First-principles data

At the harmonic transition-state theory on r2SCAN+rVV10//rev-vdW-DF2 level, MoCl4* → MoCl3* + Cl* on Mo(110) precovered with 10.7 H/nm² (cell cross-section 1.12 nm^2) (remark: the same calculation in rev-vdW-DF2 missed its lab check on clean surfaces' barriers; it may split as it lands; may be too fast, as any rise to the separated fragments isn't counted) shows a log10 k_fwd (s⁻¹) at 200 °C of 9.3, a log10 k_fwd (s⁻¹) at 300 °C of 9.9 and a log10 k_fwd (s⁻¹) at 400 °C of 10.3.
According to harmonic transition-state theory on rev-vdW-DF2, Si2H6* → SiH3SiH2* + H* on Rh(111) precovered with 4.0 Cl/nm² (cell cross-section 1.01 nm^2) (remark: this method missed its lab check on clean surfaces' barriers; it may split as it lands; the saddle is mainly another motion than the bond's breaking) has a log10 k_fwd (s⁻¹) at 200 °C of 11.4, a log10 k_fwd (s⁻¹) at 300 °C of 11.5 and a log10 k_fwd (s⁻¹) at 400 °C of 11.5.
At the harmonic transition-state theory on rev-vdW-DF2 level, Zn(C2H5)2F(a) + WF5(a) → W(C2H5)F5(a) + Zn(C2H5)F(a) on a W(110) surface (remark: this method missed its lab check on barriers; an adsorbate has partly split; a reactant or product has no intact minimum; further bonds break past the saddle) shows a log10 of the forward reaction rate per site in s⁻¹ at unit coverages and 200 °C of 1.2, a log10 of the forward reaction rate per site in s⁻¹ at unit coverages and 300 °C of 3.2 and a log10 of the forward reaction rate per site in s⁻¹ at unit coverages and 400 °C of 4.6.
According to harmonic transition-state theory on optB88-vdW//rev-vdW-DF2, the reaction Me-amd* + H2O* → HMe-amd* + OH* on Ni(111) (HMe-amd: N,N'-dimethylacetamidine, Me-amd: N,N'-dimethylacetamidinate) (remark: the same calculation in rev-vdW-DF2 missed its lab check on barriers) has a log10 of the forward reaction rate per site in s⁻¹ at unit coverages and 200 °C of 8.8, a log10 of the forward reaction rate per site in s⁻¹ at unit coverages and 300 °C of 9.0, a log10 of the forward reaction rate per site in s⁻¹ at unit coverages and 400 °C of 9.1 and a log10 of the reverse rate coefficient in s⁻¹ per surface site at 300 °C, for unit coverages of the reacting species of 10.7.
According to harmonic transition-state theory on RPBE//rev-vdW-DF2, IrF2* → IrF* + F* on Ir(211) (remark: no saddle was found on the path) has a log10 k_fwd (s⁻¹) at 200 °C of 13.0, a log10 k_fwd (s⁻¹) at 300 °C of 13.1, a log10 k_fwd (s⁻¹) at 400 °C of 13.1 and a log10 of the reverse rate coefficient in s⁻¹ per surface site at 300 °C, for unit coverages of the reacting species of 5.0.
According to harmonic transition-state theory on rev-vdW-DF2, SiCl2N(C(CH3)(NCH(CH3)2))(CH(CH3)2)* dissociation on Si-terminated CoSi2(111) (forming SiClN(C(CH3)(NCH(CH3)2))(CH(CH3)2)* + Cl*) (remark: this method missed its lab check on barriers) has a log10 k_fwd (s⁻¹) at 200 °C of 8.1, a log10 k_fwd (s⁻¹) at 300 °C of 9.0, a log10 k_fwd (s⁻¹) at 400 °C of 9.7 and a log10 of the reverse rate coefficient in s⁻¹ per surface site at 300 °C, for unit coverages of the reacting species of 8.3.
At the harmonic transition-state theory on rev-vdW-DF2 level, the elementary step NH2NH* + * → NH2* + NH* on Ru(10-11) (remark: this method missed its lab check on barriers) shows a log10 k_fwd (s⁻¹) at 200 °C of 8.9, a log10 k_fwd (s⁻¹) at 300 °C of 9.7, a log10 k_fwd (s⁻¹) at 400 °C of 10.3 and a log10 of the reverse rate coefficient in s⁻¹ per surface site at 300 °C, for unit coverages of the reacting species of -7.4.
According to harmonic transition-state theory on rev-vdW-DF2, N transfer from adsorbed HfHN to the Hf/N-terminated HfN(100) surface to give HfH* and N* (remark: this method missed its lab check on barriers; the program warned about an electronic state; the saddle has no imaginary mode on a rigid slab) has a log10 k_fwd (s⁻¹) at 200 °C of -17.7, a log10 k_fwd (s⁻¹) at 300 °C of -12.3, a log10 k_fwd (s⁻¹) at 400 °C of -8.6 and a log10 of the reverse rate coefficient in s⁻¹ per surface site at 300 °C, for unit coverages of the reacting species of 13.0.
At the harmonic transition-state theory on RPBE//rev-vdW-DF2 level, the reaction SiHCl3* → SiCl3* + H* on Si-terminated hexagonal MoSi2(10-11) (remark: DFT didn't follow the whole path; the reactant is unbound in this method, so this means little) shows a log10 k_fwd (s⁻¹) at 200 °C of 5.7, a log10 k_fwd (s⁻¹) at 300 °C of 6.8 and a log10 k_fwd (s⁻¹) at 400 °C of 7.6.
According to harmonic transition-state theory on optB88-vdW//rev-vdW-DF2, CH3NCHO* → CH3NCO* + H* on Cu(111) (remark: the same calculation in rev-vdW-DF2 missed its lab check on barriers) has a log10 k_fwd (s⁻¹) at 200 °C of -0.2, a log10 k_fwd (s⁻¹) at 300 °C of 2.1, a log10 k_fwd (s⁻¹) at 400 °C of 3.8 and a log10 of the reverse rate coefficient in s⁻¹ per surface site at 300 °C, for unit coverages of the reacting species of 8.9.
At the harmonic transition-state theory on r2SCAN+rVV10//rev-vdW-DF2 level, the reaction SiH2Cl2* → SiHCl2* + H* on Si-terminated Mo3Si(110) (remark: the same calculation in rev-vdW-DF2 missed its lab check on barriers) shows a log10 k_fwd (s⁻¹) at 200 °C of 10.2, a log10 k_fwd (s⁻¹) at 300 °C of 10.7, a log10 k_fwd (s⁻¹) at 400 °C of 11.2 and a log₁₀ of the surface reaction probability per collision from the gas phase at 300 °C of 0.0.
At the harmonic transition-state theory on r2SCAN+rVV10//rev-vdW-DF2 level, the reaction SiBr3Cl* → SiBr3* + Cl* on Si-terminated NbSi2(10-12) (remark: the same calculation in rev-vdW-DF2 missed its lab check on barriers; the path may rise further; only an estimate, as no saddle converged) shows a log10 k_fwd (s⁻¹) at 200 °C of 7.9, a log10 k_fwd (s⁻¹) at 300 °C of 8.7, a log10 k_fwd (s⁻¹) at 400 °C of 9.2, a log10 of the reverse rate coefficient in s⁻¹ per surface site at 300 °C, for unit coverages of the reacting species of -3.0 and a log₁₀ of the surface reaction probability per collision from the gas phase at 300 °C of -4.3.
At the harmonic transition-state theory on rev-vdW-DF2 level, the reaction dmap* → CH3CHCH2N(CH3)CH3* + O* on Ni/Si-terminated NiSi(111) (dmap: 1-dimethylamino-2-propoxide) (remark: this method missed its lab check on barriers; further bonds break past the saddle) shows a log10 k_fwd (s⁻¹) at 200 °C of 3.6, a log10 k_fwd (s⁻¹) at 300 °C of 5.3, a log10 k_fwd (s⁻¹) at 400 °C of 6.5 and a log10 of the reverse rate coefficient in s⁻¹ per surface site at 300 °C, for unit coverages of the reacting species of -5.6.
According to harmonic transition-state theory on r2SCAN+rVV10//rev-vdW-DF2, HBr_ads + O_ads -> OH_ads + Br_ads on Mo5Si3(110) (Si-terminated) (remark: the same calculation in rev-vdW-DF2 missed its lab check on barriers) has a log10 of the forward reaction rate per site in s⁻¹ at unit coverages and 200 °C of 11.6, a log10 of the forward reaction rate per site in s⁻¹ at unit coverages and 300 °C of 11.7, a log10 of the forward reaction rate per site in s⁻¹ at unit coverages and 400 °C of 11.8 and a log10 of the reverse rate coefficient in s⁻¹ per surface site at 300 °C, for unit coverages of the reacting species of 1.5.
According to harmonic transition-state theory on RPBE//rev-vdW-DF2, PH3* ⟶ PH2* + H* at the Si-terminated (011) facet of PtSi (lattice constants b < a < c) has a log10 k_fwd (s⁻¹) at 200 °C of 10.0, a log10 k_fwd (s⁻¹) at 300 °C of 10.4, a log10 k_fwd (s⁻¹) at 400 °C of 10.8, a log10 of the reverse rate coefficient in s⁻¹ per surface site at 300 °C, for unit coverages of the reacting species of 1.6 and a log₁₀ of the surface reaction probability per collision from the gas phase at 300 °C of -3.0.
According to harmonic transition-state theory on optB88-vdW//rev-vdW-DF2, the elementary step SiCl* + H* → HCl* + Si* on CoSi(100) with mixed Co/Si termination (remark: the same calculation in rev-vdW-DF2 missed its lab check on barriers) has a log10 of the forward reaction rate per site in s⁻¹ at unit coverages and 200 °C of 2.3, a log10 of the forward reaction rate per site in s⁻¹ at unit coverages and 300 °C of 4.2, a log10 of the forward reaction rate per site in s⁻¹ at unit coverages and 400 °C of 5.6 and a log10 of the reverse rate coefficient in s⁻¹ per surface site at 300 °C, for unit coverages of the reacting species of 11.9.
At the harmonic transition-state theory on rev-vdW-DF2 level, the reaction SiH2SiH2* → 2 SiH2* on Si-terminated MnP-type RhSi(011) (axes b < a < c) (remark: this method missed its lab check on barriers) shows a log10 k_fwd (s⁻¹) at 200 °C of 6.8, a log10 k_fwd (s⁻¹) at 300 °C of 7.9, a log10 k_fwd (s⁻¹) at 400 °C of 8.8 and a log10 of the reverse rate coefficient in s⁻¹ per surface site at 300 °C, for unit coverages of the reacting species of 5.0.
At the harmonic transition-state theory on rev-vdW-DF2 level, the dissociation of adsorbed TiHNCl into adsorbed TiHN and Cl on the N/Ti-terminated TiN(100) surface (remark: this method missed its lab check on barriers) shows a log10 k_fwd (s⁻¹) at 200 °C of -1.6, a log10 k_fwd (s⁻¹) at 300 °C of 0.9, a log10 k_fwd (s⁻¹) at 400 °C of 2.7 and a log10 of the reverse rate coefficient in s⁻¹ per surface site at 300 °C, for unit coverages of the reacting species of 11.6.
According to harmonic transition-state theory on optB88-vdW//rev-vdW-DF2, Ta(NH3)F* → Ta(NH2)F* + H* on the N-terminated ε-TaN(10-11) surface (remark: the same calculation in rev-vdW-DF2 missed its lab check on barriers) has a log10 k_fwd (s⁻¹) at 200 °C of 7.2, a log10 k_fwd (s⁻¹) at 300 °C of 8.1, a log10 k_fwd (s⁻¹) at 400 °C of 8.7 and a log10 of the reverse rate coefficient in s⁻¹ per surface site at 300 °C, for unit coverages of the reacting species of -5.9.
At the harmonic transition-state theory on RPBE//rev-vdW-DF2 level, the reaction AlH2Cl* → AlH2* + Cl* on Al-terminated RuAl(100) shows a log10 k_fwd (s⁻¹) at 200 °C of 6.8, a log10 k_fwd (s⁻¹) at 300 °C of 7.8, a log10 k_fwd (s⁻¹) at 400 °C of 8.5, a log10 of the reverse rate coefficient in s⁻¹ per surface site at 300 °C, for unit coverages of the reacting species of 8.5 and a log₁₀ of the surface reaction probability per collision from the gas phase at 300 °C of 0.0.
According to harmonic transition-state theory on r2SCAN+rVV10//rev-vdW-DF2, *CH2CN + *O → *CHCN + *OH on Co(0001) (remark: the same calculation in rev-vdW-DF2 missed its lab check on barriers) has a log10 of the forward reaction rate per site in s⁻¹ at unit coverages and 200 °C of 2.9, a log10 of the forward reaction rate per site in s⁻¹ at unit coverages and 300 °C of 4.6, a log10 of the forward reaction rate per site in s⁻¹ at unit coverages and 400 °C of 5.8 and a log10 of the reverse rate coefficient in s⁻¹ per surface site at 300 °C, for unit coverages of the reacting species of 5.3.
At the harmonic transition-state theory on r2SCAN+rVV10//rev-vdW-DF2 level, the dissociation of adsorbed CH3NH into adsorbed CH3N and H on the Si/Ti-terminated Ti5Si3(0001) surface (remark: the same calculation in rev-vdW-DF2 missed its lab check on barriers; run without spin, with rev-vdW-DF2's change with spin added; the program warned about an electronic state) shows a log10 k_fwd (s⁻¹) at 200 °C of 10.6, a log10 k_fwd (s⁻¹) at 300 °C of 11.0, a log10 k_fwd (s⁻¹) at 400 °C of 11.3 and a log10 of the reverse rate coefficient in s⁻¹ per surface site at 300 °C, for unit coverages of the reacting species of -7.2.
According to harmonic transition-state theory on optB88-vdW//rev-vdW-DF2, the surface reaction cyclo[C(CH2CH3)(SiI)CHCHCHCH](ads) → EtCp(ads) + SiI(ads) on Ru/Si-terminated RuSi(110) (CsCl structure) (remark: the same calculation in rev-vdW-DF2 missed its lab check on barriers) has a log10 k_fwd (s⁻¹) at 200 °C of 7.6, a log10 k_fwd (s⁻¹) at 300 °C of 8.7, a log10 k_fwd (s⁻¹) at 400 °C of 9.4 and a log10 of the reverse rate coefficient in s⁻¹ per surface site at 300 °C, for unit coverages of the reacting species of 8.9.
According to harmonic transition-state theory on r2SCAN+rVV10//rev-vdW-DF2, CH2NH2(ads) → CH2NH(ads) + H(ads) on C54-TiSi2(131) (Si/Ti termination, a < b < c) (remark: the same calculation in rev-vdW-DF2 missed its lab check on barriers) has a log10 k_fwd (s⁻¹) at 200 °C of 4.0, a log10 k_fwd (s⁻¹) at 300 °C of 5.6, a log10 k_fwd (s⁻¹) at 400 °C of 6.6 and a log10 of the reverse rate coefficient in s⁻¹ per surface site at 300 °C, for unit coverages of the reacting species of 4.2.